Calculated properties

| crystal | space group | case | method | remark | result |
|---|---|---|---|---|---|
| rutile vanadium(IV) oxide | - | (100) slab, 9.1 Å slab | RPBE | - | density of states within about 0.2 eV of the Fermi energy 0.376 states/eV per atom; spin polarization P close to the Fermi level 99.58 %; maximum atom-resolved spin moment 1.359 μ_B |
| ordered TaAs₀.₅P₀.₅ | Imm2, no. 44 | (010) slab, 5.1 Å slab | GGA-PBE | - | density of states within about 0.2 eV of the Fermi energy 0.840 states/eV per atom |
| L10 NiZn | P4/mmm | - | GGA-PBE | - | density of states within about 0.2 eV of the Fermi energy 0.310 states/eV per atom; average electron speed at the Fermi level 7.273 10⁵ m/s |
| Ni | Fm-3m | (110) surface, 7.3 Å film | DFT-LDA | - | density of states within about 0.2 eV of the Fermi energy 1.883 states/eV per atom; spin polarization P close to the Fermi level -83.69 %; maximum atom-resolved spin moment 0.752 μ_B |
| PtNiSi₂ | Pmn2₁, no. 31 | (100) slab, 3.5 Å slab | GGA-PBE | - | density of states within about 0.2 eV of the Fermi energy 0.627 states/eV per atom |
| Cr (elemental chromium) | - | (111)-cut slab, around 11 angstroms thick, outermost chromium swapped out for manganese | rVV10 | - | density of states within about 0.2 eV of the Fermi energy 0.850 states/eV per atom |
| TiMoN₂ | P3̄m1, no. 164 | (101̄0) slab, 7.3 Å slab | DFT-LDA | - | density of states within about 0.2 eV of the Fermi energy 0.568 states/eV per atom |
| Mo2Cr | I4/mmm | (110) surface, 6.5 Å film | GGA-PBE | doubtful | density of states within about 0.2 eV of the Fermi energy 1.106 states/eV per atom |
| α-Ti | P63/mmc | (0001) surface, 6.8 Å film | DFT-LDA | - | density of states within about 0.2 eV of the Fermi energy 1.949 states/eV per atom |
| Zintl phase sodium thallide | - | (001) slab, 11.2 Å slab | PBE+D3(BJ) | doubtful | density of states within about 0.2 eV of the Fermi energy 0.438 states/eV per atom |
| pyrite-type platinum diantimonide | - | (001) slab, 9.7 Å slab | GGA-PBEsol | - | density of states within about 0.2 eV of the Fermi energy 0.351 states/eV per atom |
| MoGe | P6/mmm | (10-10) surface, 10.9 Å film | GGA-PBE | - | density of states within about 0.2 eV of the Fermi energy 0.592 states/eV per atom |
| B20 nickel monosilicide | - | (001) slab, 6.7 Å slab | r²SCAN | - | density of states within about 0.2 eV of the Fermi energy 0.352 states/eV per atom |
| WGeSi | Cmcm, no. 63 | (001) slab, 11.5 Å slab | r²SCAN | - | density of states within about 0.2 eV of the Fermi energy 0.561 states/eV per atom |
| TiAl3-type NbGa₃ | - | - | GGA-PBEsol | - | density of states within about 0.2 eV of the Fermi energy 0.156 states/eV per atom |
| NbC | - | (001) film, about 11 Å thick, with Ta for the outermost Nb | GGA-PBE | - | density of states within about 0.2 eV of the Fermi energy 0.402 states/eV per atom |
| ReCoP | Pnma, no. 62 | (010) slab, 5.6 Å slab | GGA-PBEsol | - | density of states within about 0.2 eV of the Fermi energy 1.091 states/eV per atom |
| LaBi2 | Cmce | (110) surface, 4.6 Å film | vdW-DF-cx | doubtful | density of states within about 0.2 eV of the Fermi energy 0.284 states/eV per atom |
| Pt2Mo-type VNi₂ | - | (001) slab, 3.8 Å slab | r²SCAN | - | density of states within about 0.2 eV of the Fermi energy 1.860 states/eV per atom |
| AuAg | - | (11-20) film, about 9 Å thick ({110} on the underlying cubic axes), with Li for the outermost Ag | GGA-PBEsol | - | density of states within about 0.2 eV of the Fermi energy 0.327 states/eV per atom |
| ZrTi₂NbN₄ | R3m, no. 160 | (112̄0) slab, 4.6 Å slab | r²SCAN | - | density of states within about 0.2 eV of the Fermi energy 0.574 states/eV per atom |
| RhNiAl₂ | P4/mmm, no. 123 | (110) slab, 6.2 Å slab | r²SCAN | - | density of states within about 0.2 eV of the Fermi energy 0.454 states/eV per atom |
| NbWS₂Te₂ | Cm, no. 8 | free-standing 2D crystal, 1L | rev-vdW-DF2 | - | density of states within about 0.2 eV of the Fermi energy 0.765 states/eV per atom |
| MgNiTe₄ | P2₁/c, no. 14 | (001) slab, 10.0 Å slab | GGA-PBEsol | - | density of states within about 0.2 eV of the Fermi energy 0.445 states/eV per atom |
| bcc elemental iron | - | (110) slab, 8.0 Å slab | GGA-PBE | doubtful | density of states within about 0.2 eV of the Fermi energy 1.145 states/eV per atom |
| Ni2GeSi | Pmm2 | - | GGA-PBE | - | density of states within about 0.2 eV of the Fermi energy 0.318 states/eV per atom; average electron speed at the Fermi level 5.745 10⁵ m/s |
| TiSi (titanium monosilicide) | Cmmm, no. 65 | (100) slab, 14.5 Å slab | RPBE | doubtful: the k-mesh, or the interpolation on it, may be too coarse | density of states within about 0.2 eV of the Fermi energy 0.703 states/eV per atom |
| Ru2Ir | - | (0001) film, about 13 Å thick ({111} on the underlying cubic axes), with Fe for the outermost Ru | RPBE | - | density of states within about 0.2 eV of the Fermi energy 1.202 states/eV per atom; spin polarization P close to the Fermi level -32.25 %; maximum atom-resolved spin moment 2.835 μ_B |
| Fe₃Sn | Fm3̄m, no. 225 | (110) slab, 8.4 Å slab | r²SCAN | - | density of states within about 0.2 eV of the Fermi energy 0.795 states/eV per atom; spin polarization P close to the Fermi level -49.15 %; maximum atom-resolved spin moment 2.877 μ_B |
| dhcp cobalt metal | - | (0001) slab, 9.9 Å slab | GGA-PBEsol | - | density of states within about 0.2 eV of the Fermi energy 0.941 states/eV per atom; spin polarization P close to the Fermi level -67.24 %; maximum atom-resolved spin moment 1.759 μ_B |
| Ga₃AsSb₂ | P3m1, no. 156 | - | GGA-PBE | doubtful | density of states within about 0.2 eV of the Fermi energy 0.030 states/eV per atom |
| FeCoB₂ | I4̄m2, no. 119 | - | GGA-PBEsol | - | density of states within about 0.2 eV of the Fermi energy 0.556 states/eV per atom; spin polarization P close to the Fermi level -43.87 %; maximum atom-resolved spin moment 1.431 μ_B |